crystal, symmetry, case, method, cell volume per atom [Å3/atom]
CsTlRuBr6, "P4_2/mmc, tetragonal", -, PET-OMat-S (machine-learned potential), 34.1
Ga7NP3As3, "R3m, rhombohedral", P = 4.5 GPa, r2SCAN, 19.1
RhNi2Cu2Al5, P4mm, +0.5% biaxial strain in the (001) plane, SevenNet-l3i5 (machine-learned potential), 12.9
Fe5Co2Ni, I4/mmm, -, PBEsol, 11.0